DFT results

- francium silver gallium fluoride (Fr₂AgGaF₆) (space group Fm-3m), biaxially strained by +1.5% in the (111) plane: HSE06 atomic volume 19 Å³/atom
- Mo3WSe12 (space group R-3): PBEsol transverse elastic wave velocity in the polycrystal 3.042 km/s, Debye temperature (elastic) 361.3 K
- Cd<sub>2</sub>HgZnSe<sub>4</sub> (space group Cm), ε<sub>biax</sub> = +1.6% in the (001) plane: PBEsol energy difference ΔE with respect to the unstrained lattice 2.661 meV atom⁻¹, average in-plane stress (σ<sub>xx</sub> + σ<sub>yy</sub>)/2 (tensile > 0) 0.990 GPa
- KTlS (space group P2<sub>1</sub>/m): PBEsol K<sub>0</sub> 19 GPa
- Zr3Pt2NiGa3 (space group P-62m): r2SCAN density of states within about 0.2 eV of the Fermi energy 0.228 states/eV per atom
- Ca4SeTe3 (space group Cmmm): PET-OMAD-S (machine-learned potential) arithmetic mean of the Voigt and Reuss shear moduli 26.45 GPa, Young's modulus E in the Hill approximation 65.17 GPa, polycrystalline Poisson's ratio ν (Hill average) 0.232, aggregate compressional wave velocity V<sub>P</sub> 4.169 km/s, transverse elastic wave velocity in the polycrystal 2.464 km/s, Debye temperature (elastic) 262.6 K
- CaSn<sub>2</sub>S<sub>3</sub> (space group P-3m1), fixed CaSn<sub>2</sub>Se<sub>3</sub> cell: DD-RSH-CAM calculated VBM–CBM gap 1.2 eV
- Zn3Se2S (space group Cmc21): r2SCAN enthalpy of formation -0.9 eV/atom
- Hf<sub>4</sub>SnPbAs<sub>6</sub> (space group I-42m), ε<sub>biax</sub> = -0.8% in the (100) plane: HSE06 energy difference ΔE with respect to the unstrained lattice 2.218 meV atom⁻¹, average in-plane stress (σ<sub>xx</sub> + σ<sub>yy</sub>)/2 (tensile > 0) -2.266 GPa
- ZrHf<sub>2</sub>W (space group P4/mmm): PBEsol (remark: without LO-TO splitting) highest Γ-point phonon frequency 155 cm⁻¹
- Ba3Ti2S7 (space group I4/mmm), on the lattice of Ba3Hf2S7: HSE06 calculated direct gap E<sub>g</sub>,dir 0.951 eV
- CrSeTe (space group P3m1): r²SCAN+rVV10 atomic volume 23 Å³/atom
- InGaAl4P2Bi4 (space group Cm): r2SCAN (remark: without LO-TO splitting) highest Γ-point phonon frequency 420 cm⁻¹
- YAlB (space group Cmcm): PBEsol bulk resistivity at room temperature 21 uOhm cm
- Al<sub>5</sub>InSbAs<sub>5</sub> (space group Cm): r²SCAN+SOC (remark: doubtful: it includes the strain energy of another functional's geometry) enthalpy of formation -0.3 eV/atom
- Au<sub>2</sub>Ga<sub>2</sub>SSe<sub>3</sub> (space group C2): PBEsol (remark: without LO-TO splitting) highest Γ-point phonon frequency 327 cm⁻¹
- Zr4RuPd (space group P4/mmm): TM density of states within about 0.2 eV of the Fermi energy 0.819 states/eV per atom
- MgCdZn<sub>3</sub>S<sub>5</sub> (space group R3m), uniaxial [1-100] strain of -2%: r²SCANh calculated direct gap E<sub>g</sub>,dir 2.845 eV
- Al2O3 (space group R3m), +1.2% biaxial strain in the (10-10) plane: rMS-RPBEl energy difference ΔE with respect to the unstrained lattice 2.581 meV atom⁻¹, average in-plane stress (σ<sub>xx</sub> + σ<sub>yy</sub>)/2 (tensile > 0) 3.958 GPa
- V<sub>5</sub>Pb (space group Cmmm): PET-OMat-S (machine-learned potential) K<sub>0</sub> 150 GPa
- SnMoTe<sub>4</sub> (space group Cm): r²SCAN+rVV10 average first-shell bond length around the Te site 2.829 Å
- PbGe<sub>2</sub> (space group P-3m1): PET-MAD-S 1.6 (machine-learned potential) enthalpy of formation 0.2 eV/atom
- Sn2STe (space group Cm): PBEsol atomic volume 27 Å³/atom
- WNi<sub>6</sub>Zn (space group P4/mmm), ε<sub>biax</sub> = -1% in the (001) plane: PBEsol atomic volume 11 Å³/atom